Within r²SCAN + T-matrix and Boltzmann transport, substitutional gold in germanium (charge -1, no free-carrier scattering, 1e20 defects/cm³) (remark: this method missed its lab check on dopants that give free carriers; rough, as its electronic state depends on the k-points; sensitive to a small gap between the defect's levels) is found to have a lattice thermal conductivity κL at 300 K in the mass-only approximation for defect scattering of 39.6 W/(m·K) and a phonon thermal conductivity at 300 K with defect-induced force-constant changes but no mass difference of 24.0 W/(m·K).
Within transition-state theory on rev-vdW-DF2//r²SCAN+rVV10, the reaction [I]* + Hf(NMe2)4 → NMe2* + [I]Hf(NMe2)3 (Hf(NMe2)4 = tetrakis(dimethylamido)hafnium) at a full inhibitor layer of iodoethane (bound by EtI → C2H4* + I* + ½ H2; 2.7 per nm²), less one molecule per cell, on bare W(110) slab (1.48 nm² cell, gas at 10 Pa) (remark: not checked against measurements; from a constrained structure, not a true saddle; the reference layer relaxed to a lower form; with estimated vibrations) is found to have a common logarithm of the forward reaction rate coefficient (per second, from the adsorbed state) at 250 °C of 1.1.
gaseous InCl(NH2)⁺ (singlet, cation of: amidochloroindium) was studied in ωB97X-D3(BJ), where its interatomic distance d(In-Cl) equals 2.198 angstrom, its interatomic distance d(In-N) equals 1.939 angstrom and its Cl–In–N valence angle equals 173 deg.
The hydrogen-nitrogen pair (Hᵢ–Nᵢ) in 4H-silicon carbide (space group P6₃mc) (4H polytype, charge +1, spin 1/2, about Cs symmetry, nucleus: N with 1 C at 1.35 Å and 2 Si at 1.75 to 1.77 Å, part of the defect and with the most spin) was studied in r²SCAN on HSE06 geometries, where its quadrupolar coupling constant CQ for nitrogen-14 equals -1.19 MHz and its spin density integrated over the atom's Voronoi cell equals 0.432 electrons.
a free-standing (110) slab of polar orthorhombic (Pca21) ZrO₂ with 8 cation layers (polar axis c, at +1.5% biaxial strain, bare) was studied in LDA on r²SCAN+rVV10 geometries (remark: not checked against measurements), where its E_surf (mean of both faces, relative to the equally strained crystal) equals 1.65 J m⁻², its energy difference ΔE relative to the undeformed monoclinic (P21/c) bulk crystal equals 575.7 meV per cation, its excess energy of the equally strained parent bulk over the zero-strain bulk monoclinic polymorph (P21/c) equals 84.0 meV per cation and its unsigned vacuum potential jump ΔV_vac between opposite faces equals 0.00 eV.
Within r²SCAN + Boltzmann transport with a constant mean free path, hexagonal AuCd₃ (space group P6₃cm) (r2SCAN structure) (remark: this method missed its lab check; the bands' parts of the mean Hall coefficient nearly cancel, so unequal scattering could change even its sign) is found to have a 295 K Hall concentration (unsigned, from the mean Hall coefficient) of 4.56 ×10²² cm⁻³ and a Hall mobility at 295 K normalized to a 1 nm mean free path of 0.860 cm² V⁻¹ s⁻¹.
inward diffusion of O at the Rh(111) surface (1.8 O atoms/nm², from its most stable site up to 2.15 Å deep to that 2.15 to 4.3 Å deep) was studied in r²SCAN+rVV10 on rescaled rev-vdW-DF2 geometries (remark: the slab may have a lower magnetic state), where its effective barrier for the overall process, ZPE not included equals 2.42 eV.
Y on Mo's site in 2H-MoTe2 (space group P63/mmc) (with the pure elements as reservoirs) was studied in r²SCAN+rVV10 with HSE06 band edges (remark: not checked against measurements), where its defect formation energy E^f for a mid-gap Fermi level equals -0.86 eV and its defect charge state q (EF at midgap) equals -1 e.
Within ωB97M-V//r²SCAN+rVV10, tBuOH adsorbed on amorphous SiO2 with 4.1 OH per nm² (coverage 0.69 per nm², intact) (remark: the same calculation in r2SCAN+rVV10 missed its lab check; one small patch, and a learned potential made the glass; the surface is metastable, as it has a lower form) is found to have an adsorption energy E_ads (negative = exothermic) of -1.14 eV.
Within PBEsol on HSE06 geometries, interstitial Ru in diamond cubic Si (space group Fd-3m) (charge +1, spin 1/2, about D2d symmetry, nucleus: Si with 4 Si at 2.35 to 2.37 Å, 4.51 Å from the atom with the most spin, mean of 8 alike) (remark: the isotropic part lacks core polarization) is found to have a Fermi-contact hyperfine coupling a for silicon-29 of -4.61 MHz and a ²⁹Si anisotropic HFCC A_aniso (A∥ = A_iso + 2A_aniso) of -0.49 MHz.
Within LAK + Boltzmann transport with a constant mean free path, cubic SrIrP (space group P2₁3) (r2SCAN structure) (remark: the same calculation in r2SCAN missed its lab check) is found to have a weak-field ordinary Hall coefficient at 295 K of 9.68 ×10⁻¹⁰ m³/C.
A gold-on-tungsten substitution in 2H-tungsten diselenide was studied in DD-RSH-CAM (remark: spin-orbit coupling matters here, and is left out; less sure for a partly filled d or f shell), where its E(0/+) - E_VBM equals 0.25 eV, its E_CBM - E(0/+) equals 1.26 eV, its E(−/0) - E_VBM equals 0.87 eV and its E_CBM - E(−/0) equals 0.64 eV.
O₃ on NH₂/OH/NH-terminated amorphous Si₂N₂O (1.7/3.4/3.4 groups per nm²) (coverage 0.85 per nm², intact) was studied in r²SCAN+rVV10 (remark: not checked against measurements; the gap nearly closes, so it's sensitive to the cell and method; one small patch, and a learned potential made the glass; the surface is metastable, as it has a lower form; at best metastable, as a reacted form is lower in r2SCAN+rVV10), where its adsorption energy E_ads (negative = exothermic) equals -0.54 eV.
Within HSE06, defect complex of an oxygen vacancy and an added sulfur atom near the a-Al₂O₃/a-InGaZnO₄ heterointerface (0.6 Å into the amorphous Al2O3 from interface 1) (remark: one site in one model; a lower structure may be missing; includes a wider rearrangement of the stack; not checked against measurements) is found to have an energy gain on capture of a free S atom (positive if bound) without change of the charge state +2 of 0.90 eV.
A vanadium-on-gallium substitution in monoclinic IGZO (space group P2/m) (with its cations ordered, in its lowest form at each charge) was studied in HSE06 (remark: the supercell may bias an open shell's anisotropy; not checked against measurements), where its rate of change of the formation energy with equibiaxial tensile strain in (001), charge +1, Fermi level at the top of the valence band equals 77 meV/% and its strain coefficient of the formation energy for uniaxial stress along [100], tension positive, charge state q = +1, EF = VBM equals 14 meV/%.
Within HISS, an N dangling bond (backed by two Si) near the interface of Si₃N₄ on the polar faces of GaN (3.3 Å into the amorphous Si3N4 from interface 1, the Ga face, (0001), of GaN against Si3N4) (remark: one site in one model; one charge is only metastable; the glass itself may hold the carrier; the same calculation in HSE06 missed its lab check) is found to have an energy of the +1/0 transition level relative to the valence-band edge of GaN of 0.32 eV.
Within DD-r²SCAN, N migration by the vacancy mechanism in zinc-blende GaAs (space group F-43m) (path: the lowest for long-range travel, on As's site, paired with a vacancy of As, charge +1) (remark: a rival form or path lies close; the same calculation in r2SCAN missed its lab check) is found to have an activation volume for migration (positive when the barrier increases with pressure) of 9.2 Å³, a lowest slope of migration energy vs. tensile biaxial strain in the (001) plane among hop orientations of -78 meV/%, a maximum ∂Em/∂ε_biax over orientations, (001) plane, tensile strain positive of -4 meV/%, a (∂Em/∂ε)_min over orientations, uniaxial stress along [110], tension positive of -97 meV/% and a max. dE_m/dε over orientations (uniaxial stress ∥ [110], tensile ε > 0) of 55 meV/%.
the gas-phase dissociation SeEt2 → SeEt + C2H5 was studied in CCSD(T)//ωB97X-D3(BJ) (remark: not checked against measurements), where its bond cleavage energy at 0 K equals 2.62 eV.
Within LAK on r²SCAN geometries, an In atom (bonded to 5 O; 3.90 Å from the defect) at an O vacancy holding two H (charge 0; as two H on metals; the missing O was bonded to 1 In, 1 Ga and 2 Zn; nearest metals In at 1.9 Å, Ga at 2.0 Å, Zn at 2.1 Å, Zn at 2.2 Å and Zn at 3.6 Å) in a-In–Ga–Zn–O with cation ratio In:Ga:Zn = 2:1:1 (remark: such values missed their lab check, which had only other elements; a learned potential made the glass) is found to have a C_Q(¹¹⁵In) of -284 MHz.
the gas-phase reaction Mo(EtCp)2H2 → Mo(EtCp)H2 + EtCp was studied in a collision-limit estimate on CCSD(T)//PBE0-D3(BJ) (remark: not checked against measurements; a ground state's spin is unsure), where its upper limit of log10 k∞ (k∞ in s⁻¹) at 200 °C equals -33.9, its upper limit of log10 k∞ (k∞ in s⁻¹) at 300 °C equals -23.8 and its upper limit of log10 k∞ (k∞ in s⁻¹) at 400 °C equals -16.7.
Within HSE06, a boron-on-aluminum substitution in YAG (YAG) (on the 24d site with 4 O neighbours at a mean 1.77 Å) (remark: a charge may not be stable; the host's gap may be too narrow) is found to have an E(0/+) - E_VBM of 1.01 eV and an E_CBM - E(0/+) of 5.29 eV.
Within DD-RSH-CAM, Bi on Hf's site in HfSiO4 (space group I41/amd) (remark: a charge may not be stable; this method missed its lab check on levels) is found to have a zero-phonon transition energy for electron capture by the q = 0 defect of 5.87 eV, a reorganisation energy λ for electron capture by a centre of charge 0 of 1.14 eV, an average vibrational quantum for electron capture by a centre of charge 0 of 93 meV, a lower-bound Huang-Rhys factor for capture of an electron by the defect with charge 0 of 12.3, a classical energy barrier to non-radiative electron capture by the defect in charge state 0 of 4.92 eV and a photoluminescence peak energy for radiative recombination of a conduction-band electron with the defect in charge state 0 of 4.73 eV.
Al substituting for Cu at the metastable form of the coincidence interface of Al-terminated θ-CuAl2(001) with N-terminated WC-type TaN(0001) (one antisite atom per 1.08 nm², matched at 3:15 surface cells, rotated by 15°, TaN strained by 0.1% and -3.7%) was studied in PBEsol (remark: not checked against measurements; an idealized interface, with no sites tried inside the TaN; the clean interface may be only metastable; a lower structure may exist), where its E_seg at the most stable segregation site, relative to a substitutional site in bulk CuAl₂ (negative if bound) equals -0.96 eV.
a two-quintuple-layer α-In₂Se₃ slab with stacking sequence AcBbA-BcCaB and both tetrahedral sides adjoining the van der Waals gap (at +1% biaxial strain, sites lettered from the bottom, anions in capitals) was studied in HSE06 on r²SCAN+rVV10 geometries (remark: not checked against measurements; a layer's own planes slip at some shifts, so it may keep its form only by symmetry), where its valence-band maximum (VBM) aligned to the vacuum above the slab (at a fraction 0.30 of the Γ→M line) equals -7.006 eV, its wavefunction weight on layer 1 from the bottom at the valence band edge Ev equals 88 %, its wavefunction weight on layer 2 from the bottom at the valence band edge Ev equals 12 %, its E_CBM at Γ w.r.t. the vacuum above the top surface equals -5.762 eV, its fraction of the CBM state localized on layer 1 from the bottom equals 48 % and its fraction of the CBM state localized on layer 2 from the bottom equals 52 %.